Relaxed structures from a DFT study of these cases:
- O on C's site with added H near the interface of nitrided SiO2 on the polar faces of 4H-SiC
- O on C's site near the interface of nitrided SiO2 on the polar faces of 4H-SiC

They can include metastable forms and reference structures, such as a clean host or a free molecule. Learned potentials proposed many of the starting structures, and made any amorphous part.

A periodic cell (C82H4N13O63Si122, net moment 1 μB), relaxed in r2SCAN:
284
Lattice="11.0972 0 0 -0.4268 11.089 0 -0.4669 -0.38 26.8402" pbc="T T T"
C 7.989 0.7 0.538
C 2.034 2.061 0.698
C 3.296 7.289 0.689
C 0.217 7.947 0.681
C 10.136 2.938 0.791
C 6.349 6.515 0.754
N 5.419 9.559 0.848
N 5.016 1.378 0.909
C 1.223 5.061 0.858
N 8.38 8.782 0.876
N 2.459 10.248 0.922
N 10.549 10.969 0.88
N 7.103 3.608 0.971
N 4.205 4.294 0.954
N 9.258 5.823 1.007
Si 7.112 10.003 1.246
Si 1.584 0.323 1.339
Si 9.733 1.131 1.296
Si 6.689 1.902 1.348
Si 3.769 2.597 1.338
Si 5.037 7.852 1.277
Si 2.004 8.551 1.322
Si 10.05 9.287 1.282
Si 4.152 10.752 1.339
Si 0.773 3.333 1.415
Si 8.785 4.134 1.431
Si 5.851 4.779 1.432
Si 2.953 5.517 1.42
Si 8.057 7.075 1.403
Si -0.15 6.25 1.466
C 1.59 0.38 3.225
C 9.687 1.127 3.197
C 6.719 1.855 3.241
C 3.727 2.605 3.226
C 5.001 7.773 3.197
C 2.002 8.496 3.219
C 10.127 9.237 3.192
C 7.137 10.025 3.18
C 4.16 10.725 3.219
C 0.756 3.336 3.28
C 8.841 4.085 3.3
C 5.865 4.83 3.3
C 2.891 5.564 3.29
C -0.112 6.287 3.318
C 7.989 7.056 3.28
Si 3.32 0.88 3.831
Si 0.722 9.735 3.844
Si 8.845 10.484 3.836
Si 6.286 0.137 3.872
Si 0.303 1.605 3.86
Si 8.419 2.348 3.888
Si 5.435 3.091 3.893
Si 2.463 3.827 3.902
Si 10.558 4.558 3.923
Si 7.566 5.327 3.922
Si 4.59 6.063 3.903
Si 1.599 6.787 3.906
Si 9.699 7.541 3.905
Si 6.706 8.296 3.859
Si 3.716 9.009 3.857
C 3.371 0.904 5.689
C 0.305 1.604 5.744
C 0.716 9.735 5.73
C 6.292 0.134 5.778
C 8.427 2.344 5.789
C 5.444 3.099 5.788
C 2.454 3.83 5.793
C 10.561 4.565 5.806
C 7.568 5.324 5.807
C 4.585 6.064 5.795
C 1.595 6.793 5.798
C 9.697 7.543 5.8
C 6.7 8.281 5.773
C 3.713 9.011 5.775
C 8.843 10.479 5.753
Si 1.681 0.385 6.258
Si 9.714 1.101 6.387
Si 6.716 1.857 6.412
Si 3.733 2.593 6.393
Si 0.746 3.313 6.401
Si 8.844 4.079 6.407
Si 5.859 4.824 6.419
Si 2.878 5.56 6.412
Si -0.12 6.302 6.41
Si 7.987 7.051 6.418
Si 4.994 7.787 6.417
Si 2.003 8.527 6.42
Si 10.131 9.273 6.403
Si 7.137 9.997 6.404
Si 4.15 10.739 6.404
H 2.118 10.587 7.345
C 9.711 1.095 8.289
C 6.715 1.862 8.309
C 3.719 2.559 8.288
C 0.724 3.311 8.294
C 8.828 4.082 8.286
C 5.844 4.813 8.314
C 2.876 5.544 8.298
C -0.136 6.298 8.294
C 7.986 7.043 8.317
C 4.989 7.775 8.316
C 1.989 8.473 8.336
C 10.147 9.278 8.321
C 7.137 9.989 8.307
C 4.174 10.738 8.327
O 1.42 0.397 8.819
Si 7.983 0.624 8.945
Si 2.014 2.097 8.911
Si 10.085 2.835 8.886
Si 7.131 3.59 8.941
Si 1.161 5.083 8.9
Si 9.267 5.797 8.941
Si 6.269 6.543 8.95
Si 2.445 10.203 8.889
Si 5.011 1.36 8.955
Si 4.138 4.308 8.953
Si 3.287 7.262 8.969
Si 0.29 8.004 8.973
Si 8.416 8.768 8.95
Si 5.43 9.49 8.961
Si 10.889 -0.125 9.06
C 10.08 2.826 10.738
C 7.977 0.63 10.847
C 4.986 1.365 10.849
C 2.043 2.078 10.772
C 7.134 3.592 10.841
C 1.159 5.1 10.764
C 9.266 5.794 10.847
C 6.27 6.538 10.849
C 8.407 8.77 10.849
C 2.415 10.226 10.846
C -0.156 -0.113 10.921
C 4.142 4.321 10.864
C 3.276 7.263 10.876
C 0.268 8.013 10.882
C 5.41 9.477 10.861
Si 0.725 3.333 11.18
Si 1.583 0.388 11.52
Si 9.683 1.145 11.487
Si 6.69 1.87 11.459
Si 3.7 2.599 11.484
Si 8.858 4.059 11.457
Si 5.86 4.816 11.489
Si 2.84 5.534 11.503
Si -0.128 6.27 11.507
Si 7.982 7.038 11.453
Si 4.981 7.745 11.507
Si 1.98 8.496 11.494
Si 10.099 9.26 11.525
Si 7.112 9.993 11.473
Si 4.128 10.72 11.468
C 0.724 3.324 12.903
C 6.676 1.881 13.329
C 7.991 7.052 13.32
C 9.712 1.172 13.377
C 3.681 2.607 13.392
C 8.893 4.047 13.38
C 5.896 4.827 13.407
C 2.819 5.498 13.443
C 4.962 7.718 13.43
C 1.961 8.483 13.384
C 10.101 9.301 13.425
C 7.103 10.005 13.362
C 4.127 10.708 13.364
C 1.584 0.41 13.514
C -0.135 6.246 13.464
Si 0.351 1.834 13.928
Si 2.207 3.732 13.914
Si -0.382 4.379 13.929
Si 7.653 5.327 13.945
Si 3.676 8.98 13.944
Si 6.245 0.156 13.964
Si 3.326 0.882 14.026
Si 8.393 2.359 13.959
Si 5.414 3.124 14.009
Si 9.668 7.573 13.986
Si 6.691 8.258 13.991
Si 8.793 10.548 13.977
Si 4.545 5.96 14.071
Si 1.562 6.73 14.098
Si 0.712 9.738 14.094
C 0.732 3.297 15.223
H 6.703 8.251 15.472
O 8.37 2.193 15.599
O 7.942 5.448 15.562
O 3.482 8.94 15.569
O 8.54 10.734 15.612
N 6.289 0.404 15.709
O 3.629 0.964 15.652
O 4.547 5.679 15.713
N 9.497 7.767 15.697
N 5.369 3.101 15.77
N 0.732 9.423 15.843
N 1.63 6.793 15.879
Si 7.908 0.751 16.22
Si 5.048 1.462 16.313
H 0.719 3.271 16.313
Si 2.132 8.434 16.315
Si 8.98 6.312 16.457
Si 5.005 4.494 16.75
O 10.354 5.438 16.721
Si -0.626 8.769 16.722
Si 0.61 6.25 17.194
O 6.117 5.166 17.733
O 0.03 7.679 17.745
O 7.902 0.863 17.798
O 3.904 3.93 17.844
O 8.22 6.763 17.78
O 2.596 8.417 17.841
O 9.751 9.683 17.846
O 4.899 1.515 17.929
Si 6.868 6.341 18.547
O 1.163 5.649 18.618
O 5.95 7.669 18.708
O 0.28 0.644 18.836
Si 3.991 2.591 18.769
O 2.51 1.989 18.987
Si 10.007 10.467 19.233
Si 7.615 0.38 19.303
Si 2.467 8.85 19.378
O 6.024 10.334 19.351
O 2.075 10.419 19.387
Si 1.718 0.736 19.584
O 9.002 -0.242 19.809
Si 5.532 8.828 19.763
O 7.429 5.8 19.956
Si 0.681 6.369 20.034
O 3.943 8.77 20.018
O 10.14 6.21 20.121
O 1.428 7.831 20.106
O 7.407 1.732 20.157
O 4.632 2.817 20.225
O -0.379 9.798 20.566
Si 8.805 5.517 20.764
O 8.929 3.89 20.881
O 1.407 0.858 21.183
O 6.227 8.432 21.16
Si 7.92 2.706 21.358
O 1.193 5.64 21.392
Si 5.13 2.615 21.746
Si 0.206 10.66 21.837
O 6.55 3.381 21.923
O 5.434 1.068 22.149
O 8.579 6.146 22.226
O 7.585 10.422 22.165
O 8.658 1.829 22.507
Si 6.601 9.199 22.516
O 3.981 3.117 22.749
O 10.521 0.022 22.783
O 1.264 9.891 22.794
Si 8.967 0.317 23.008
Si 1.295 5.779 22.996
O 5.302 9.805 23.255
O 2.349 6.921 23.436
Si 5.276 0.236 23.53
Si 7.733 6.611 23.5
O 7.337 8.164 23.469
O 1.833 4.373 23.554
O 6.404 5.7 23.664
O -0.098 6.127 23.727
O 3.714 0.226 23.861
Si 3.187 3.66 24.037
Si 2.037 10.352 24.152
O 8.617 0.002 24.573
O 4.596 7.314 24.68
O 6.137 0.87 24.769
O 4.206 4.675 24.776
Si 5.302 5.858 24.825
O 8.64 6.533 24.816
Si 2.999 7.521 24.781
O 2.581 9.056 24.925
O 1.502 0.126 25.113
O 2.652 2.527 25.06
Si 10.131 6.048 25.092
O -0.055 2.154 25.194
O 8.269 2.364 25.341
Si 7.597 0.864 25.509
O 9.986 4.465 25.453
Si 1.423 1.649 25.667
Si 9.735 2.907 25.812
O 2.539 6.697 26.111
O -0.276 7.14 26.112
O 6.136 5.864 26.203
H 0.8 4.694 26.608

A periodic cell (C82H4N13O63Si122, charge +1), relaxed in r2SCAN:
284
Lattice="11.0972 0 0 -0.4268 11.089 0 -0.4669 -0.38 26.8402" pbc="T T T"
C 7.965 0.698 0.535
C 2.01 2.056 0.707
C 3.273 7.282 0.684
C 0.193 7.945 0.673
C 10.113 2.937 0.785
C 6.325 6.508 0.752
N 4.986 1.372 0.926
C 1.202 5.06 0.851
N 8.351 8.782 0.88
N 5.385 9.564 0.872
N 2.433 10.246 0.939
N 10.525 10.966 0.888
N 7.078 3.603 0.972
N 4.176 4.275 0.98
N 9.235 5.821 1.005
Si 7.084 10.006 1.244
Si 1.559 0.321 1.339
Si 9.706 1.133 1.285
Si 6.663 1.897 1.343
Si 5.011 7.847 1.272
Si 1.982 8.542 1.312
Si 10.025 9.282 1.272
Si 3.738 2.58 1.358
Si 0.749 3.335 1.402
Si 8.762 4.132 1.42
Si 5.826 4.77 1.433
Si 2.93 5.511 1.42
Si 8.031 7.071 1.396
Si 4.119 10.755 1.358
Si -0.172 6.246 1.454
C 1.552 0.371 3.242
C 9.656 1.13 3.192
C 6.688 1.851 3.24
C 4.979 7.767 3.196
C 1.985 8.485 3.211
C 10.101 9.227 3.191
C 7.11 10.025 3.184
C 3.692 2.58 3.267
C 0.733 3.341 3.27
C 8.817 4.084 3.293
C 5.839 4.82 3.304
C 2.869 5.559 3.294
C -0.132 6.283 3.312
C 7.962 7.05 3.275
C 4.12 10.731 3.258
Si 0.265 1.62 3.828
Si 0.702 9.709 3.821
Si 8.82 10.482 3.829
Si 6.258 0.137 3.876
Si 3.26 0.862 3.89
Si 8.384 2.352 3.875
Si 5.407 3.082 3.897
Si 2.438 3.826 3.905
Si 10.534 4.558 3.913
Si 7.541 5.321 3.916
Si 4.571 6.058 3.901
Si 1.579 6.781 3.901
Si 9.672 7.526 3.891
Si 6.685 8.292 3.854
Si 3.697 8.999 3.857
C 0.246 1.642 5.711
C 0.702 9.682 5.714
C 8.825 10.476 5.748
C 6.252 0.136 5.785
C 3.224 0.855 5.835
C 8.384 2.353 5.773
C 5.406 3.082 5.793
C 2.436 3.833 5.797
C 10.543 4.562 5.803
C 7.545 5.314 5.801
C 4.572 6.059 5.795
C 1.581 6.791 5.802
C 9.671 7.516 5.783
C 6.685 8.278 5.769
C 3.701 8.999 5.774
Si 1.45 0.339 6.199
Si 9.651 1.118 6.368
Si 6.687 1.858 6.414
Si 3.703 2.601 6.422
Si 0.732 3.329 6.395
Si 8.825 4.08 6.402
Si 5.841 4.817 6.42
Si 2.87 5.564 6.413
Si -0.133 6.297 6.406
Si 7.965 7.038 6.413
Si 4.988 7.779 6.416
Si 2.005 8.516 6.411
Si 10.092 9.228 6.385
Si 7.114 9.993 6.401
Si 4.122 10.717 6.424
H 0.496 0.073 7.451
C 9.646 1.123 8.263
C 6.708 1.87 8.308
C 3.765 2.626 8.305
C 0.766 3.263 8.289
C 8.843 4.086 8.28
C 5.86 4.824 8.312
C 2.881 5.574 8.298
C -0.118 6.295 8.288
C 7.98 7.033 8.31
C 4.996 7.779 8.314
C 1.998 8.58 8.325
C 10.102 9.209 8.294
C 7.138 9.99 8.301
C 4.183 10.728 8.326
O 2.011 0.47 8.621
Si 7.963 0.631 8.944
Si 10.1 2.833 8.879
Si 7.144 3.597 8.944
Si 1.179 5.08 8.899
Si 9.276 5.802 8.938
Si 8.398 8.749 8.947
Si 10.409 10.936 8.882
Si 5.024 1.377 8.96
Si 2.136 2.131 8.981
Si 4.167 4.351 8.962
Si 6.276 6.544 8.951
Si 3.292 7.297 8.966
Si 0.302 8.016 8.965
Si 5.449 9.487 8.958
Si 2.554 10.231 9.05
C 10.103 2.842 10.724
C -0.078 -0.089 10.784
C 8 0.635 10.837
C 2.068 2.099 10.802
C 7.152 3.602 10.839
C 1.177 5.109 10.759
C 9.285 5.805 10.84
C 6.288 6.549 10.847
C 8.429 8.781 10.836
C 5.007 1.372 10.854
C 4.164 4.338 10.87
C 3.291 7.276 10.871
C 0.299 8.019 10.867
C 5.433 9.486 10.859
C 2.459 10.222 10.914
Si 0.739 3.35 11.188
Si 9.726 1.151 11.435
Si 1.614 0.403 11.517
Si 6.717 1.88 11.462
Si 3.733 2.617 11.505
Si 8.878 4.07 11.454
Si 5.882 4.829 11.497
Si 2.858 5.545 11.508
Si -0.109 6.278 11.504
Si 8.003 7.05 11.45
Si 5.001 7.754 11.511
Si 2.001 8.489 11.521
Si 10.137 9.281 11.473
Si 7.137 10.001 11.473
Si 4.175 10.731 11.504
C 0.743 3.341 12.906
C 9.746 1.171 13.332
C 6.702 1.888 13.327
C 8.013 7.064 13.311
C 3.708 2.621 13.402
C 8.916 4.056 13.371
C 5.92 4.837 13.408
C 2.837 5.51 13.443
C 4.983 7.727 13.43
C 1.983 8.488 13.393
C 10.131 9.323 13.382
C 7.128 10.013 13.356
C 4.16 10.717 13.382
C 1.608 0.422 13.5
C -0.114 6.259 13.456
Si 0.373 1.845 13.92
Si 8.426 2.362 13.938
Si 2.226 3.744 13.92
Si -0.364 4.392 13.934
Si 7.676 5.338 13.942
Si 6.277 0.166 13.975
Si 3.354 0.894 14.032
Si 5.445 3.135 14.019
Si 9.691 7.592 13.968
Si 6.715 8.267 13.989
Si 3.701 8.986 13.955
Si 8.822 10.559 13.956
Si 4.566 5.967 14.074
Si 1.58 6.738 14.107
Si 0.734 9.749 14.088
C 0.747 3.302 15.225
H 6.725 8.261 15.469
O 8.42 2.193 15.575
O 7.963 5.465 15.553
O 3.501 8.949 15.575
O 8.579 10.747 15.589
N 6.325 0.417 15.713
O 3.658 0.973 15.654
O 4.56 5.681 15.71
N 9.514 7.794 15.675
N 5.401 3.109 15.774
N 0.747 9.44 15.831
N 1.645 6.805 15.879
Si 7.949 0.761 16.216
Si 5.078 1.47 16.322
H 0.734 3.271 16.314
Si 2.145 8.447 16.318
Si 8.996 6.338 16.446
O 10.368 5.46 16.701
Si -0.615 8.793 16.714
Si 5.025 4.502 16.754
Si 0.62 6.267 17.195
O 6.139 5.181 17.723
O 0.037 7.698 17.733
O 7.941 0.878 17.792
O 3.922 3.936 17.84
O 8.234 6.792 17.765
O 2.6 8.431 17.842
O 9.761 9.705 17.836
O 4.92 1.525 17.934
Si 6.884 6.362 18.536
O 1.166 5.663 18.615
O 5.96 7.685 18.691
O 0.29 0.656 18.838
Si 4.003 2.599 18.773
O 2.524 1.994 18.986
Si 10.016 10.479 19.231
Si 7.63 0.392 19.297
O 6.036 10.348 19.33
Si 2.477 8.86 19.382
O 2.083 10.428 19.391
Si 1.728 0.745 19.588
Si 5.544 8.843 19.748
O 9.01 -0.238 19.811
O 7.443 5.818 19.942
Si 0.689 6.378 20.037
O 3.957 8.782 20.012
O 10.148 6.221 20.124
O 1.44 7.837 20.107
O 7.415 1.742 20.153
O 4.637 2.833 20.23
O -0.371 9.803 20.561
Si 8.81 5.528 20.761
O 8.93 3.901 20.881
O 6.243 8.444 21.143
O 1.414 0.861 21.188
Si 7.925 2.715 21.358
O 1.2 5.642 21.392
Si 5.131 2.622 21.751
Si 0.207 10.663 21.835
O 6.553 3.381 21.93
O 5.423 1.07 22.145
O 8.572 6.154 22.223
O 7.577 10.437 22.168
O 8.665 1.838 22.508
Si 6.597 9.207 22.506
O 10.52 0.023 22.781
O 3.984 3.12 22.76
O 1.258 9.889 22.799
Si 8.969 0.325 23.004
Si 1.294 5.777 22.994
O 5.288 9.801 23.239
O 2.349 6.918 23.439
Si 5.263 0.231 23.519
Si 7.72 6.619 23.492
O 7.326 8.172 23.467
O 1.826 4.371 23.559
O 6.389 5.709 23.663
O -0.101 6.126 23.724
O 3.705 0.222 23.868
Si 3.181 3.66 24.041
Si 2.027 10.348 24.156
O 8.619 0.011 24.575
O 4.586 7.317 24.711
O 6.124 0.861 24.765
O 4.194 4.677 24.79
Si 5.291 5.859 24.827
O 8.626 6.535 24.811
Si 2.987 7.52 24.785
O 2.563 9.053 24.94
O 1.494 0.123 25.124
O 2.642 2.53 25.071
Si 10.117 6.048 25.078
O -0.068 2.154 25.2
O 8.248 2.369 25.343
Si 7.583 0.864 25.496
O 9.971 4.467 25.454
Si 1.412 1.648 25.665
Si 9.718 2.909 25.802
O 2.515 6.688 26.111
O -0.294 7.138 26.109
O 6.128 5.851 26.208
H 0.786 4.697 26.601

A periodic cell (C82H4N13O63Si122, charge +2, net moment 1 μB), relaxed in r2SCAN:
284
Lattice="11.0972 0 0 -0.4268 11.089 0 -0.4669 -0.38 26.8402" pbc="T T T"
C 8.006 0.707 0.541
C 2.042 2.063 0.707
C 6.356 6.516 0.738
C 3.297 7.281 0.665
C 0.233 7.942 0.666
C 10.146 2.943 0.791
N 5.026 1.383 0.912
C 1.23 5.054 0.864
N 8.401 8.791 0.884
N 5.43 9.572 0.852
N 2.471 10.258 0.936
N 10.563 10.976 0.898
N 7.112 3.613 0.965
N 4.211 4.29 0.96
N 9.265 5.828 1.004
Si 7.128 10.017 1.234
Si 1.596 0.334 1.343
Si 9.746 1.144 1.297
Si 6.702 1.907 1.335
Si 3.775 2.594 1.335
Si 5.05 7.866 1.26
Si 2.015 8.568 1.317
Si 10.068 9.298 1.282
Si 4.166 10.766 1.336
Si 0.778 3.327 1.419
Si 8.793 4.138 1.418
Si 5.858 4.779 1.421
Si 2.96 5.509 1.412
Si 8.071 7.083 1.393
Si -0.142 6.245 1.456
C 1.606 0.381 3.246
C 9.709 1.137 3.218
C 6.731 1.862 3.233
C 3.736 2.602 3.236
C 5.012 7.774 3.179
C 2.016 8.496 3.214
C 10.151 9.241 3.205
C 7.153 10.03 3.173
C 4.173 10.734 3.227
C 0.761 3.33 3.298
C 8.848 4.093 3.292
C 5.874 4.834 3.292
C 2.899 5.565 3.284
C -0.104 6.29 3.312
C 7.999 7.062 3.274
Si 3.329 0.879 3.846
Si 6.719 8.304 3.847
Si 3.736 9.012 3.844
Si 8.856 10.492 3.834
Si 6.304 0.146 3.858
Si 0.324 1.601 3.886
Si 8.424 2.361 3.88
Si 5.445 3.097 3.882
Si 2.472 3.83 3.897
Si 10.56 4.564 3.914
Si 7.573 5.334 3.911
Si 4.599 6.065 3.889
Si 1.608 6.784 3.892
Si 9.71 7.545 3.901
Si 0.746 9.742 3.853
C 3.352 0.881 5.733
C 8.854 10.481 5.746
C 6.309 0.142 5.765
C 0.34 1.582 5.825
C 8.43 2.358 5.776
C 5.448 3.101 5.777
C 2.461 3.834 5.785
C 10.56 4.572 5.798
C 7.572 5.334 5.797
C 4.592 6.065 5.782
C 1.602 6.789 5.786
C 9.71 7.556 5.798
C 6.71 8.286 5.761
C 3.734 9.005 5.757
C 0.761 9.738 5.771
Si 1.682 0.355 6.286
Si 9.686 1.104 6.394
Si 6.718 1.867 6.403
Si 3.745 2.608 6.39
Si 0.751 3.343 6.396
Si 8.843 4.092 6.401
Si 5.865 4.829 6.41
Si 2.89 5.562 6.401
Si -0.114 6.31 6.405
Si 7.996 7.058 6.411
Si 5.013 7.78 6.405
Si 2.037 8.499 6.399
Si 10.139 9.283 6.409
Si 7.147 9.997 6.397
Si 4.188 10.725 6.383
O 2.023 0.301 8.022
C 9.569 1.131 8.263
C 6.669 1.881 8.296
C 3.699 2.586 8.276
C 0.719 3.334 8.271
C 8.817 4.107 8.276
C 5.841 4.823 8.302
C 2.874 5.561 8.284
C -0.13 6.331 8.286
C 7.994 7.062 8.307
C 4.998 7.772 8.301
C 2.016 8.519 8.301
C 10.162 9.335 8.318
C 7.135 9.993 8.298
C 4.196 10.717 8.291
Si 7.911 0.64 8.938
Si 4.985 1.371 8.935
Si 1.998 2.089 8.897
Si 10.057 2.846 8.866
Si 7.12 3.601 8.936
Si 4.135 4.322 8.944
Si 1.163 5.104 8.889
Si 9.27 5.816 8.936
Si 6.276 6.546 8.944
Si 5.447 9.477 8.946
Si 2.541 10.185 8.911
Si 3.299 7.27 8.954
Si 0.3 8.046 8.965
Si 8.417 8.785 8.952
Si 10.74 -0.04 9.091
H 0.608 1.13 9.145
C 2.036 2.042 10.741
C 10.068 2.823 10.715
C 1.153 5.1 10.748
C 7.955 0.634 10.838
C 4.978 1.366 10.827
C 7.126 3.596 10.83
C 9.262 5.799 10.837
C 6.263 6.54 10.839
C 8.396 8.773 10.843
C 5.399 9.479 10.844
C 2.394 10.243 10.807
C -0.183 -0.128 10.934
C 4.133 4.321 10.851
C 3.268 7.268 10.857
C 0.263 8.018 10.866
Si 0.71 3.33 11.15
Si 8.849 4.064 11.45
Si 1.554 0.382 11.521
Si 9.66 1.153 11.49
Si 6.678 1.878 11.457
Si 3.696 2.595 11.473
Si 5.85 4.819 11.489
Si 2.832 5.536 11.497
Si -0.133 6.271 11.501
Si 7.973 7.04 11.452
Si 4.973 7.747 11.503
Si 1.968 8.493 11.483
Si 10.084 9.25 11.534
Si 7.098 9.998 11.474
Si 4.125 10.731 11.458
C 0.728 3.31 12.874
C 6.666 1.883 13.319
C 7.985 7.051 13.313
C 4.117 10.708 13.343
C 9.701 1.17 13.37
C 3.675 2.604 13.372
C 8.89 4.042 13.365
C 5.892 4.826 13.398
C 2.814 5.497 13.428
C -0.137 6.243 13.449
C 4.955 7.717 13.418
C 1.956 8.486 13.363
C 10.092 9.294 13.422
C 7.093 10.004 13.354
C 1.576 0.403 13.493
Si 0.342 1.833 13.915
Si 2.2 3.731 13.9
Si -0.383 4.375 13.913
Si 7.649 5.327 13.944
Si 3.668 8.98 13.936
Si 6.235 0.158 13.963
Si 3.317 0.883 14.017
Si 8.381 2.361 13.96
Si 5.404 3.127 14.011
Si 9.66 7.569 13.992
Si 6.682 8.257 13.992
Si 8.782 10.545 13.98
Si 4.538 5.959 14.073
Si 1.557 6.73 14.096
Si 0.702 9.731 14.095
C 0.727 3.293 15.2
H 6.691 8.25 15.471
O 3.619 0.964 15.635
O 8.359 2.191 15.593
O 7.948 5.441 15.552
O 3.473 8.947 15.553
O 8.527 10.735 15.605
N 6.276 0.406 15.699
O 4.539 5.676 15.705
N 9.49 7.764 15.694
N 5.354 3.103 15.762
N 0.728 9.419 15.831
N 1.633 6.794 15.864
Si 7.896 0.75 16.226
Si 5.034 1.463 16.313
H 0.711 3.27 16.288
Si 2.131 8.436 16.317
Si 8.983 6.302 16.459
O 10.365 5.433 16.694
Si -0.632 8.767 16.723
Si 5.001 4.497 16.757
Si 0.615 6.244 17.19
O 6.12 5.172 17.722
O 0.034 7.673 17.73
O 7.886 0.86 17.798
O 3.904 3.93 17.845
O 8.227 6.75 17.78
O 2.6 8.417 17.835
O 9.753 9.684 17.842
O 4.888 1.515 17.923
O 1.169 5.643 18.607
Si 6.873 6.339 18.553
O 5.961 7.669 18.71
O 0.282 0.64 18.836
Si 3.987 2.591 18.776
O 2.508 1.99 18.987
Si 10.009 10.464 19.235
Si 7.613 0.375 19.31
Si 2.471 8.848 19.378
O 6.02 10.332 19.354
O 2.078 10.415 19.38
Si 1.721 0.732 19.584
O 9.001 -0.251 19.804
Si 5.535 8.825 19.767
O 7.436 5.794 19.958
Si 0.69 6.361 20.029
O 3.945 8.76 20.017
O 10.151 6.2 20.115
O 1.43 7.825 20.096
O 7.412 1.728 20.163
O 4.637 2.812 20.227
O -0.376 9.793 20.567
Si 8.815 5.511 20.762
O 8.938 3.886 20.883
O 1.417 0.85 21.185
O 6.228 8.431 21.167
Si 7.929 2.704 21.361
O 1.209 5.632 21.386
Si 5.139 2.612 21.748
Si 0.213 10.654 21.836
O 6.558 3.377 21.928
O 5.435 1.065 22.157
O 8.598 6.144 22.226
O 7.588 10.427 22.168
O 8.669 1.831 22.514
Si 6.607 9.202 22.518
O 10.532 0.016 22.788
O 3.995 3.119 22.757
O 1.271 9.887 22.802
Si 8.98 0.318 23.002
Si 1.317 5.774 22.985
O 5.312 9.802 23.272
O 2.379 6.912 23.428
Si 5.282 0.233 23.536
Si 7.748 6.619 23.492
O 7.35 8.169 23.473
O 1.843 4.373 23.567
O 6.417 5.708 23.665
O -0.07 6.139 23.727
O 3.723 0.219 23.887
Si 3.201 3.66 24.04
Si 2.04 10.348 24.156
O 8.635 0.009 24.577
O 4.605 7.315 24.727
O 6.144 0.872 24.78
O 4.216 4.679 24.79
Si 5.316 5.856 24.821
O 8.655 6.538 24.816
Si 3.008 7.524 24.77
O 2.569 9.048 24.943
O 1.511 0.121 25.132
O 2.667 2.532 25.077
Si 10.146 6.05 25.073
O -0.042 2.158 25.2
O 8.278 2.377 25.349
Si 7.61 0.872 25.494
O 10.007 4.474 25.464
Si 1.436 1.649 25.662
Si 9.748 2.913 25.803
O 2.534 6.692 26.113
O -0.261 7.154 26.112
O 6.158 5.858 26.204
H 0.802 4.67 26.613
